DFT results

We ran SCAN on Cd$_{5}$OTe$_{4}$ (space group I$\bar{4}$m2, no. 119) (under an applied pressure of 0.5 GPa) and found that its computed minimum vertical band gap is 0.699 eV.
We ran evGW@r2SCAN on Pb$_{2}$ZrSnO$_{6}$ (space group Pmm2, no. 25) and found that its computed minimum vertical band gap is 4.013 eV.
We ran DFT-LDA on BaSiO3 (space group R-3m) and found that its computed minimum vertical band gap is 4.159 eV.
We ran GW (G0W0@PBEsol) on C4HN5 (space group P21/c) (+0.5% uniaxial strain along [100]) and found that its computed minimum vertical band gap is 6.609 eV.
When ordered RbTe$_{0.75}$Se$_{0.25}$ (space group Pm, no. 6) is calculated with HSE, the computed minimum vertical band gap is 1.771 eV and the 50th-percentile optical transition energy is 5.730 eV.
We ran HSE on Cs$_{2}$SCl$_{2}$Br$_{4}$ (space group I4/mmm, no. 139) and found that its computed minimum vertical band gap is 2.841 eV.
We ran HSE on a 2D slab of Sn$_{2}$ZrS$_{6}$ and found that its computed minimum vertical band gap is 2.319 eV.
We ran r²SCAN on Cs$_{2}$InBiBr$_{6}$ (space group Fm$\bar{3}$m, no. 225) and found that its computed minimum vertical band gap is 0.826 eV.
We ran HSE06+D3(BJ) on C$_{18}$H$_{10}$F$_{3}$NO$_{6}$S$_{4}$ (space group P$\bar{1}$, no. 2) (under an applied pressure of 3 GPa) and found that its computed minimum vertical band gap is 1.751 eV.
When C$_{18}$H$_{16}$O$_{4}$S$_{2}$ (space group P2$_{1}$/c, no. 14) (under an applied pressure of 2 GPa) is calculated with r2SCAN+D4, the computed minimum vertical band gap is 2.829 eV.
When Ba$_{2}$SrWO$_{6}$ (space group C2/m, no. 12) (+2.25% (010) biaxial strain) is calculated with HSE, the computed minimum vertical band gap is 4.398 eV, the strain-induced change in total energy is 8.646 meV/atom and the avg. in-plane stress (+ = tension) is 3.913 GPa.
We ran WC on ZnAl$_{2}$O$_{4}$ spinel (space group Fd$\bar{3}$m, no. 227) (+1% [110] uniaxial strain, lateral dimensions fixed) and found that its computed minimum vertical band gap is 3.868 eV.
When C$_{3}$H$_{5}$N$_{9}$ (space group P$\bar{1}$, no. 2) ((001)-plane biaxial strain: +3%, cell clamped out of plane) is calculated with DFT-LDA, the computed minimum vertical band gap is 3.494 eV.
We ran r2SCANh on BiPO$_{4}$ (space group I4$_{1}$/a, no. 88) and found that its computed minimum vertical band gap is 5.049 eV.
When AlNbO$_{4}$ (space group P2$_{1}$2$_{1}$2, no. 18) ((100)-plane biaxial strain: +1%, cell clamped out of plane) is calculated with vdW-DF-cx, the computed minimum vertical band gap is 2.444 eV.
When Cu$_{4}$Hg$_{2}$SiGeS$_{4}$Se$_{4}$ (space group P1, no. 1) (under an applied pressure of 8 GPa) is calculated with N12-SX, the computed minimum vertical band gap is 1.290 eV.